DFT results

ordered In0.375Ga0.375Al0.25N in R3m, No. 160; PET-OMAD-S (machine-learned potential); cell volume per atom: 12.6 Å³/atom
VMo in Imma, No. 74, lattice fixed to that of NbMo; DFT-PBEsol; wavenumber of the lowest-lying optical phonon at the Brillouin zone centre (negative if imaginary): 163.1 cm^-1; electron-phonon coupling parameter: 0.392; electron mean free path at room temperature: 6.439 nm
YZn2Al in Amm2, No. 38; DFT-r2SCAN; D(E) averaged from about 0.2 eV below to about 0.2 eV above EF: 0.318 states/eV per atom
Ni3In2Se2 in R-3m, No. 166, at p = 4 GPa; DFT-r2SCAN; cell volume per atom: 16.4 Å³/atom
L10 VPt, biaxially strained by -2% in the (001) plane; DFT-HSE06; wavenumber of the lowest-lying optical phonon at the Brillouin zone centre (negative if imaginary): 180.2 cm^-1
W2V3 in Fmmm, No. 69, lattice fixed to that of Ta2V3; DFT-r2SCAN; wavenumber of the lowest-lying optical phonon at the Brillouin zone centre (negative if imaginary): 84.33 cm^-1
Ca2SbAu in I4/mmm, No. 139; MACE-MPA-0 (machine-learned potential); cell volume per atom: 26.8 Å³/atom
ordered Mg0.4Cd0.2Zn0.4Se in R3m, No. 160, +1.5% (0001) biaxial strain, out-of-plane dimension fixed; rVV10; calculated smallest direct gap: 0.881 eV